*Al(CH3)Br2 → *AlBr2 + *CH3 on the Al-terminated (110) facet of Al3Ti was studied in harmonic transition-state theory on optB88-vdW//rev-vdW-DF2 (remark: the same calculation in rev-vdW-DF2 missed its lab check on barriers), where its base-10 logarithm of the forward reaction rate constant in s⁻¹ at 200 °C equals 8.4, its base-10 logarithm of the forward reaction rate constant in s⁻¹ at 300 °C equals 9.1, its base-10 logarithm of the forward reaction rate constant in s⁻¹ at 400 °C equals 9.5, its 300 °C reverse rate constant per site at unit coverages, log10(k/s⁻¹) equals 11.2 and its log10 of the reactive sticking coefficient at 300 °C equals 0.0.

the reaction IrCp(CO)2* + O* → IrCp(CO)* + CO2* on Ir(211) was studied in harmonic transition-state theory on RPBE//rev-vdW-DF2 (remark: a pose with a barely broken bond is lower; a lower path, on which other bonds change too, may exist; only an estimate, as no saddle converged), where its lg(kf/s⁻¹) at 200 °C, site-normalised, unit coverages equals -7.9, its lg(kf/s⁻¹) at 300 °C, site-normalised, unit coverages equals -4.3 and its lg(kf/s⁻¹) at 400 °C, site-normalised, unit coverages equals -1.8.

Within harmonic transition-state theory on r2SCAN+rVV10//rev-vdW-DF2, the reaction Al(N(CH3)2)(iPr-amd)* → Al(N(CH3)2)* + iPr-amd* on Al/Ni-terminated NiAl(110) (iPr-amd: N,N'-diisopropylacetamidinate) (remark: the same calculation in rev-vdW-DF2 missed its lab check on barriers; the saddle has no imaginary mode on a rigid slab; DFT didn't follow the whole path) is found to have a base-10 logarithm of the forward reaction rate constant in s⁻¹ at 200 °C of -2.2, a base-10 logarithm of the forward reaction rate constant in s⁻¹ at 300 °C of 0.6, a base-10 logarithm of the forward reaction rate constant in s⁻¹ at 400 °C of 2.6 and a 300 °C reverse rate constant per site at unit coverages, log10(k/s⁻¹) of 7.8.

Al(CH3)Cl* → AlCl* + CH3* on Mo(110) was studied in harmonic transition-state theory on r2SCAN+rVV10//rev-vdW-DF2 (remark: the same calculation in rev-vdW-DF2 missed its lab check on barriers; a pose with a barely broken bond is lower), where its base-10 logarithm of the forward reaction rate constant in s⁻¹ at 200 °C equals 9.4, its base-10 logarithm of the forward reaction rate constant in s⁻¹ at 300 °C equals 9.8 and its base-10 logarithm of the forward reaction rate constant in s⁻¹ at 400 °C equals 10.1.

Within harmonic transition-state theory on optB88-vdW//rev-vdW-DF2, the reaction Rh(C2H4)2(acac)* → Rh(C2H4)(acac)* + C2H4* on Rh(111) (acac: acetylacetonate) (remark: the same calculation in rev-vdW-DF2 missed its lab check on barriers; it probably has a faster way to split; DFT didn't follow the whole path) is found to have a base-10 logarithm of the forward reaction rate constant in s⁻¹ at 200 °C of 8.8, a base-10 logarithm of the forward reaction rate constant in s⁻¹ at 300 °C of 9.6, a base-10 logarithm of the forward reaction rate constant in s⁻¹ at 400 °C of 10.1, a 300 °C reverse rate constant per site at unit coverages, log10(k/s⁻¹) of 6.7 and a log10 of the reactive sticking coefficient at 300 °C of 0.0.

Within harmonic transition-state theory on optB88-vdW//rev-vdW-DF2, the elementary step TiCl4* + H* → TiCl3* + HCl* on C49-phase TiSi2(021) with Si termination (axis order a < c < b) (remark: the same calculation in rev-vdW-DF2 missed its lab check on barriers; the path may rise further; only an estimate, as no saddle converged) is found to have a lg(kf/s⁻¹) at 200 °C, site-normalised, unit coverages of 6.4, a lg(kf/s⁻¹) at 300 °C, site-normalised, unit coverages of 7.5 and a lg(kf/s⁻¹) at 400 °C, site-normalised, unit coverages of 8.2.

Within harmonic transition-state theory on RPBE//rev-vdW-DF2, the reaction NiCp(NO)* → Ni(Cp)* + NO* on Ni/Si-terminated NiSi(111) is found to have a base-10 logarithm of the forward reaction rate constant in s⁻¹ at 200 °C of 9.5, a base-10 logarithm of the forward reaction rate constant in s⁻¹ at 300 °C of 10.1, a base-10 logarithm of the forward reaction rate constant in s⁻¹ at 400 °C of 10.5, a 300 °C reverse rate constant per site at unit coverages, log10(k/s⁻¹) of 4.1 and a log10 of the reactive sticking coefficient at 300 °C of 0.0.

Within harmonic transition-state theory on optB88-vdW//rev-vdW-DF2, the reaction Ru(dmbd)(CO)3* + O* → Ru(CH3C(CH)C(CH2)CH3)(CO)3* + OH* on Ru(10-15) (dmbd: 2,3-dimethylbutadiene) (remark: the same calculation in rev-vdW-DF2 missed its lab check on barriers; only an estimate, as no saddle converged) is found to have a lg(kf/s⁻¹) at 200 °C, site-normalised, unit coverages of -0.5, a lg(kf/s⁻¹) at 300 °C, site-normalised, unit coverages of 2.1, a lg(kf/s⁻¹) at 400 °C, site-normalised, unit coverages of 3.9 and a 300 °C reverse rate constant per site at unit coverages, log10(k/s⁻¹) of -10.7.

the reaction NiCp2* → Ni(Cp)* + (Cp)* on Ni-terminated δ-Ni2Si(100) (axes b < a < c) precovered with 6.4 CH3 per nm² (cell cross-section 1.57 nm^2) was studied in harmonic transition-state theory on optB88-vdW//rev-vdW-DF2 (remark: the same calculation in rev-vdW-DF2 missed its lab check on clean surfaces' barriers; a lower path may have been missed; DFT didn't follow the whole path; may be too fast, as any rise to the separated fragments isn't counted), where its base-10 logarithm of the forward reaction rate constant in s⁻¹ at 200 °C equals -3.2, its base-10 logarithm of the forward reaction rate constant in s⁻¹ at 300 °C equals -0.4, its base-10 logarithm of the forward reaction rate constant in s⁻¹ at 400 °C equals 1.6 and its log10 of the reactive uptake coefficient at 300 °C, excluding site blocking by the layer equals -10.0.

the reaction CoH(tmeda)Cl* + H* → Co(tmeda)Cl* + H2* on Al/Co-terminated CoAl(110) (tmeda: tetramethylethylenediamine) was studied in harmonic transition-state theory on r2SCAN+rVV10//rev-vdW-DF2 (remark: the same calculation in rev-vdW-DF2 missed its lab check on barriers; the energy of spin polarization is rev-vdW-DF2's; the program warned about an electronic state; may be too high, as its change with spin is borrowed; the slab's lower magnetic state isn't used), where its lg(kf/s⁻¹) at 200 °C, site-normalised, unit coverages equals -7.9, its lg(kf/s⁻¹) at 300 °C, site-normalised, unit coverages equals -4.1 and its lg(kf/s⁻¹) at 400 °C, site-normalised, unit coverages equals -1.4.

Within harmonic transition-state theory on rev-vdW-DF2, the reaction cyclo[CH(SiCl3)CHCHCHCH]* → cyclo[CH(SiCl2)CHCHCHCH]* + Cl* on Si-terminated TaSi2(10-12) (remark: this method missed its lab check on barriers) is found to have a base-10 logarithm of the forward reaction rate constant in s⁻¹ at 200 °C of -1.3, a base-10 logarithm of the forward reaction rate constant in s⁻¹ at 300 °C of 1.2, a base-10 logarithm of the forward reaction rate constant in s⁻¹ at 400 °C of 3.0, a 300 °C reverse rate constant per site at unit coverages, log10(k/s⁻¹) of -7.0 and a log10 of the reactive sticking coefficient at 300 °C of -7.1.

the reaction chain-C6* → CCCC* + C2* on Al-terminated γ-TiAl(110) (chain-C6: a chain of bare carbon atoms) was studied in harmonic transition-state theory on RPBE//rev-vdW-DF2, where its base-10 logarithm of the forward reaction rate constant in s⁻¹ at 200 °C equals 1.3, its base-10 logarithm of the forward reaction rate constant in s⁻¹ at 300 °C equals 3.4, its base-10 logarithm of the forward reaction rate constant in s⁻¹ at 400 °C equals 4.9 and its 300 °C reverse rate constant per site at unit coverages, log10(k/s⁻¹) equals 8.2.

Within harmonic transition-state theory on rev-vdW-DF2, cyclo[C(CH3)(SiI3)CHCHCHCH]* → cyclo[C(CH3)(SiI2)CHCHCHCH]* + I* on Si-terminated PtSi(011) (b < a < c) (remark: this method missed its lab check on barriers) is found to have a base-10 logarithm of the forward reaction rate constant in s⁻¹ at 200 °C of 7.7, a base-10 logarithm of the forward reaction rate constant in s⁻¹ at 300 °C of 8.7, a base-10 logarithm of the forward reaction rate constant in s⁻¹ at 400 °C of 9.4, a 300 °C reverse rate constant per site at unit coverages, log10(k/s⁻¹) of -6.6 and a log10 of the reactive sticking coefficient at 300 °C of 0.0.

the reaction AlH2(EtCp)* → AlH2* + (EtCp)* on Al/Ir-terminated IrAl(110) was studied in harmonic transition-state theory on rev-vdW-DF2 (remark: this method missed its lab check on barriers; a bond is so stretched that an adsorbate may be little more than its pieces; a pose with a barely broken bond is lower; the path may rise further; only an estimate, as no saddle converged), where its base-10 logarithm of the forward reaction rate constant in s⁻¹ at 200 °C equals 11.7, its base-10 logarithm of the forward reaction rate constant in s⁻¹ at 300 °C equals 11.8 and its base-10 logarithm of the forward reaction rate constant in s⁻¹ at 400 °C equals 11.8.

Within harmonic transition-state theory on RPBE//rev-vdW-DF2, the reaction Al(hfac)(CH3)2* → Al(CH3)2* + hfac* on Al-terminated θ-CuAl2(001) (hfac: hexafluoroacetylacetonate) is found to have a base-10 logarithm of the forward reaction rate constant in s⁻¹ at 200 °C of 4.5, a base-10 logarithm of the forward reaction rate constant in s⁻¹ at 300 °C of 6.0, a base-10 logarithm of the forward reaction rate constant in s⁻¹ at 400 °C of 7.1 and a log10 of the reactive sticking coefficient at 300 °C of -9.1.

Within harmonic transition-state theory on r2SCAN+rVV10//rev-vdW-DF2, the dissociation of adsorbed CH3CH2CH2CH2 into adsorbed CH3CH2CH2CH and H on Ni(111) (remark: the same calculation in rev-vdW-DF2 missed its lab check on barriers) is found to have a base-10 logarithm of the forward reaction rate constant in s⁻¹ at 200 °C of 8.5, a base-10 logarithm of the forward reaction rate constant in s⁻¹ at 300 °C of 9.3, a base-10 logarithm of the forward reaction rate constant in s⁻¹ at 400 °C of 9.9 and a 300 °C reverse rate constant per site at unit coverages, log10(k/s⁻¹) of 7.6.

Al(CH3)2* + RhCl(CO)2* → Al(CH3)2Cl* + Rh(CO)2* on RhAl(110) (Al/Rh termination) was studied in harmonic transition-state theory on optB88-vdW//rev-vdW-DF2 (remark: the same calculation in rev-vdW-DF2 missed its lab check on barriers), where its lg(kf/s⁻¹) at 200 °C, site-normalised, unit coverages equals 13.0, its lg(kf/s⁻¹) at 300 °C, site-normalised, unit coverages equals 13.1, its lg(kf/s⁻¹) at 400 °C, site-normalised, unit coverages equals 13.1 and its 300 °C reverse rate constant per site at unit coverages, log10(k/s⁻¹) equals 5.7.

Within harmonic transition-state theory on r2SCAN+rVV10//rev-vdW-DF2, CH3NCHC* → CH2NCHC* + H* on Co/Si-terminated CoSi(100) (remark: the same calculation in rev-vdW-DF2 missed its lab check on barriers; the slab's lower magnetic state isn't used) is found to have a base-10 logarithm of the forward reaction rate constant in s⁻¹ at 200 °C of -0.9, a base-10 logarithm of the forward reaction rate constant in s⁻¹ at 300 °C of 1.5, a base-10 logarithm of the forward reaction rate constant in s⁻¹ at 400 °C of 3.2 and a 300 °C reverse rate constant per site at unit coverages, log10(k/s⁻¹) of 8.9.

Within harmonic transition-state theory on optB88-vdW//rev-vdW-DF2, the reaction SiCl2N(C(CH3)(NCH3))(CH3)* → Me-amd* + SiCl2* on Si-terminated MnP-type RhSi(011) (axes b < a < c) (Me-amd: N,N'-dimethylacetamidinate) (remark: the same calculation in rev-vdW-DF2 missed its lab check on barriers) is found to have a base-10 logarithm of the forward reaction rate constant in s⁻¹ at 200 °C of 6.6, a base-10 logarithm of the forward reaction rate constant in s⁻¹ at 300 °C of 7.7, a base-10 logarithm of the forward reaction rate constant in s⁻¹ at 400 °C of 8.4 and a 300 °C reverse rate constant per site at unit coverages, log10(k/s⁻¹) of 6.4.

Within harmonic transition-state theory on optB88-vdW//rev-vdW-DF2, the reaction SiI4* → SiI3* + I* on Si-terminated CoSi2(111) (remark: the same calculation in rev-vdW-DF2 missed its lab check on barriers) is found to have a base-10 logarithm of the forward reaction rate constant in s⁻¹ at 200 °C of 10.5, a base-10 logarithm of the forward reaction rate constant in s⁻¹ at 300 °C of 10.9, a base-10 logarithm of the forward reaction rate constant in s⁻¹ at 400 °C of 11.3, a 300 °C reverse rate constant per site at unit coverages, log10(k/s⁻¹) of -0.8 and a log10 of the reactive sticking coefficient at 300 °C of 0.0.

Within harmonic transition-state theory on rev-vdW-DF2, SiN(CH3)2(ads) + H(ads) → HN(CH3)2(ads) + Si(ads) on Si-terminated Mo3Si(110) (remark: this method missed its lab check on barriers) is found to have a lg(kf/s⁻¹) at 200 °C, site-normalised, unit coverages of 1.8, a lg(kf/s⁻¹) at 300 °C, site-normalised, unit coverages of 3.9, a lg(kf/s⁻¹) at 400 °C, site-normalised, unit coverages of 5.3 and a 300 °C reverse rate constant per site at unit coverages, log10(k/s⁻¹) of 1.8.

Within harmonic transition-state theory on RPBE//rev-vdW-DF2, the SiI* → I* + Si* step on silicon-terminated NiSi2(111) (remark: the saddle is mainly another motion than the bond's breaking) is found to have a base-10 logarithm of the forward reaction rate constant in s⁻¹ at 200 °C of 8.4, a base-10 logarithm of the forward reaction rate constant in s⁻¹ at 300 °C of 9.1, a base-10 logarithm of the forward reaction rate constant in s⁻¹ at 400 °C of 9.6 and a 300 °C reverse rate constant per site at unit coverages, log10(k/s⁻¹) of 5.2.

the splitting of adsorbed SiF2N(CH3)2 into adsorbed SiFN(CH3)2 and one fluorine adatom on the silicon-terminated (10-11) plane of hexagonal MoSi2 was studied in harmonic transition-state theory on optB88-vdW//rev-vdW-DF2 (remark: the same calculation in rev-vdW-DF2 missed its lab check on barriers; the surface itself rearranges; the barrier may be too low, as DFT didn't follow the whole path), where its base-10 logarithm of the forward reaction rate constant in s⁻¹ at 200 °C equals 4.8, its base-10 logarithm of the forward reaction rate constant in s⁻¹ at 300 °C equals 6.2, its base-10 logarithm of the forward reaction rate constant in s⁻¹ at 400 °C equals 7.2 and its 300 °C reverse rate constant per site at unit coverages, log10(k/s⁻¹) equals 7.3.

the reaction Ta(CH3O)N* → TaN* + CH3O* on N-terminated ε-TaN(10-11) was studied in harmonic transition-state theory on optB88-vdW//rev-vdW-DF2 (remark: the same calculation in rev-vdW-DF2 missed its lab check on barriers), where its base-10 logarithm of the forward reaction rate constant in s⁻¹ at 200 °C equals -1.3, its base-10 logarithm of the forward reaction rate constant in s⁻¹ at 300 °C equals 1.0, its base-10 logarithm of the forward reaction rate constant in s⁻¹ at 400 °C equals 2.6 and its 300 °C reverse rate constant per site at unit coverages, log10(k/s⁻¹) equals 2.7.